We ran GGA-PBE on the (112̄0) facet of CuPt-ordered In₀.₅Ga₀.₅P [R3m, no. 160] (6.1 Å thick film) and found that its electron affinity is 4.68 eV.
We ran optB88-vdW on the (010) facet of orthorhombic MgSiN₂ (16.2 Å thick film) and found that its electron affinity is 2.48 eV.